crystal  symmetry  method  result
tetragonal GdFe₂B₂  I4/mmm  DFT (r2SCAN)  wavelength (dip in reflectance) 510 nm; reflectance (dip in reflectance) 43 %
tetragonal MnPt₆Al  P4/mmm  DFT (r2SCAN)  elastic constant (C11) 317 GPa; elastic constant (C12) 194 GPa; elastic constant (C13) 195 GPa; elastic constant (C33) 322 GPa; elastic constant (C44) 109 GPa; elastic constant (C66) 107 GPa